Q: What does mBEEF give for As5 B1 Ga3 In1 in R3m, #160 (at p = 4 GPa)?
A: The density of states within about 0.2 eV of the Fermi level is 0.025 states/eV per atom.

Task: estimate the OFR2 result for RbCrS2O8 in P-3.
Answer: energy of formation -1.68 eV per atom

Task: estimate the DFT-HSE06 result for As1 Ga4 N2 Sb1 in Pmm2, #25.
Answer: energy of formation 0.00 eV per atom

Q: What does v2-sregTM give for Pb2HgSSe2 in I4mm?
A: The density of states within about 0.2 eV of the Fermi level is 0.136 states/eV per atom.

Q: What does PBEsol+SOC give for Ag2 Ni1 Pd9 in P4/mmm, #123 ((001) plane strained biaxially by -3%, remaining dimensions unchanged) (remark: doubtful: the k-mesh, or the interpolation on it, may be too coarse)?
A: The net moment is 0.11 μB per atom.

Task: estimate the DFT-PBEsol result for Al1 In1 N1 Sb1 in P21/m, #11.
Answer: elastic Debye temperature 243.4 K

Q: What does DFT-PBEsol give for Ge4 Ni4 Zr3 in Immm, #71 (-1.2% biaxial strain parallel to (001))?
A: The computed band gap is 0.00 eV.

Task: estimate the DFT-PBEsol result for Fe14AlGe in Cmmm (remark: without LO-TO splitting).
Answer: top optical phonon 406 cm⁻¹

Q: What does DFT-PBEsol give for As6 Ge3 Mg4 P2 Si1 in P1, #1 (ε_[001] = -1.5%, uniaxial)?
A: The mean electron mass is 0.14 electron masses.

Task: estimate the DFT-HSE06 result for Ni8Al in I4/mmm (remark: doubtful).
Answer: volume 11.3 Å³ per atom

Q: What does rev-vdW-DF2 give for S4 Se2 Ti1 V2 in P3m1, #156?
A: The net moment is 0.17 μB per atom.

Q: What does mBJ give for Ge1 O6 Si2 in C222, #21 (+1.6% biaxial strain parallel to (001)) (remark: doubtful)?
A: The hole mass (harmonic mean over directions) is 4.118 m_e.